formula	symmetry	method	result
Ca2AuSb	Amm2	r2SCAN+rVV10	mean imaginary dielectric constant ε₂ due to interband transitions at wavelengths of 800 to 2500 nm 8.0
CaBi2TeO8	Cmmm	r2SCAN meta-GGA	450 nm reflectance 21 %; 550 nm reflectance 15 %; 633 nm reflectance 14 %; 650 nm reflectance 13 %
Sr4Mg3Ag2	C2/m	r2SCAN meta-GGA	calculated E_gap 0.00 eV
La5Ge2C2	Pbam	r2SCAN meta-GGA	interband imaginary permittivity ε″ at 0.5 eV 26; interband imaginary permittivity ε″ at 0.75 eV 25; interband imaginary permittivity ε″ at 1 eV 25; interband imaginary permittivity ε″ at 1.25 eV 22; interband imaginary permittivity ε″ at 1.5 eV 20; interband imaginary permittivity ε″ at 2 eV 20
Ni3OF5	Amm2	HSE06 hybrid DFT	calculated E_gap 2.60 eV
Rb2CaCdAs2	P-4m2	r2SCAN+rVV10	splitting of the top two valence bands 0.00 eV
Hf2TiZnN	P4/mmm	r2SCAN meta-GGA	Hf 5d contribution to N(E_F) in states per eV per Hf atom 0.67; Ti 3d contribution to N(E_F) in states per eV per Ti atom 0.73; Zn 3d contribution to N(E_F) in states per eV per Zn atom 0.023; N 2p contribution to N(E_F) in states per eV per N atom 0.056
CsBiCr2O8	C2/m	r2SCAN meta-GGA	electron density-of-states effective mass 2.5 m_0; effective density of states in the conduction band at room temperature 9.7e+19 cm^-3; energy distance from the lowest conduction band to the next 0.35 eV; effective mass of holes 4.0 m_0; valence band DOS mass 5.5 m_0; effective density of states at the valence band edge at room temperature 3.2e+20 cm^-3